Calculated properties

Formula & Symmetry & Case & Method & Remark & Result \\
\hline
VCrO$_2$ & R$\bar{3}$m, no. 166 & - & r²SCAN & not the ground state; doubtful: it relaxed to a cell whose proportions differ from the given one's by over 8% & magnetic moment per atom 1.48 Bohr magnetons per atom \\
GaBAs$_2$ & P$\bar{4}$m2, no. 115 & - & AM05 & - & calculated bandgap 0.34 eV \\
Ta$_2$VN$_3$ & Amm2, no. 38 & - & optB86b-vdW & - & volume per atom 10.1 A^3/atom \\
In2Ga2AsSb3 & Pmm2 & -2% biaxial strain in the (100) plane & GGA-PBEsol & - & volume per atom 29.2 A^3/atom \\
K$_2$CsI$_2$Br & Immm, no. 71 & - & GGA-PBEsol & - & isotropic aggregate V$_S$ 1.305 km/s; elastic-constant Debye temperature T$_D$ 122.6 K \\
NiLiZn5 & P4/mmm & - & GGA-PBEsol & - & lowest optical phonon frequency at Γ (imaginary shown as negative) 65.57 cm^-1 \\
MgSnPAs & I2$_1$2$_1$2$_1$, no. 24 & at the lattice parameters of CdSnPAs & HSE12 & - & calculated min. direct gap 1.809 eV \\
ZrTi$_2$N$_3$ & P4/nmm, no. 129 & - & rev-vdW-DF2 & - & density of states within about 0.4 eV of the Fermi energy 0.407 states/eV per atom \\
ZnAlPSe & R3m, no. 160 & +1.6% biaxial strain parallel to (0001) & GGA-PBEsol & without LO-TO splitting & ω$_{max}$(Γ) 419 cm^-1 \\
Ga7NAs6 & R3m & - & PET-OMat-S (machine-learned potential) & - & volume per atom 22.1 A^3/atom \\
Ag$_2$TiCrS$_4$ & P2/m, no. 10 & - & mBEEF & - & magnetic moment per atom 0.50 Bohr magnetons per atom \\
Fr$_2$CaZnI$_6$ & P$\bar{3}$m1, no. 164 & - & r²SCAN & - & volume per atom 44.1 A^3/atom \\
LaAlSb2S6 & R3m & - & PET-OMAD-S+D3(BJ) (machine-learned potential) & - & bulk elastic modulus 47 GPa \\
MgGeF$_6$ (magnesium hexafluorogermanate) & Fm$\bar{3}$m, no. 225 & at the lattice parameters of MgTiF$_6$ & GW (G₀W₀@r²SCAN) & - & calculated bandgap 10.70 eV \\
TiWAl & Cmcm, no. 63 & - & r²SCAN & - & bulk resistivity at room temperature 34.9 uOhm cm \\
Ba$_2$Mg$_3$Si & R$\bar{3}$m, no. 166 & - & SevenNet-0 (machine-learned potential) & - & bulk elastic modulus 30 GPa \\